First-principles data

formula; system; functional; remark; ⁶⁷Zn NMR quadrupolar coupling parameter C_Q [MHz]
amorphous phase of InGaZnO₄ (3 K/ps quench); Zn atom (bonded to 4 O at 1.88 to 2.36 Å), defect-free quenched configuration #3; LAK on r2SCAN geometries; "such values missed their lab check; a learned potential made the glass"; 40.0